crystal	system	method	remark	location of the 5th of 5 maxima in the O K-edge absorption cross-section [eV]
a-In-Ga-O (cation ratio In:Ga = 1:2)	O atom (neighbours Ga at 1.85 Å (which has 5 O), Ga at 1.91 Å (6 O), In at 2.07 Å (6 O)), defect-free, quenched sample 1, 1 eV broadening, energy scale calibrated to ZnO's measured peak	LAK with a full core hole on r2SCAN geometries	such values missed their lab check; a learned potential made the glass	544.9
a-In-Zn-O (cation ratio In:Zn = 1:5)	O atom (neighbours Zn at 1.96 Å (which has 4 O), Zn at 1.98 Å (4 O), Zn at 2.13 Å (4 O), In at 2.17 Å (5 O); 2.84 Å from the defect) at an O vacancy (charge 0; the missing O was bonded to 4 Zn; nearest metals Zn at 1.7 Å, Zn at 1.9 Å, Zn at 2.1 Å, Zn at 2.8 Å and Zn at 2.9 Å), 1 eV broadening, energy scale calibrated to ZnO's measured peak	r2SCAN with half a core hole	such values missed their lab check; a learned potential made the glass; it may ionize in a larger cell	546.8
amorphous 2:3:1 indium-gallium-zinc oxide	O atom (neighbours Zn at 1.96 Å (which has 4 O), In at 2.02 Å (4 O), In at 2.08 Å (5 O)), defect-free, quenched sample 7, 1 eV broadening, energy scale calibrated to ZnO's measured peak	r2SCAN with a full core hole	such values missed their lab check; a learned potential made the glass	547.0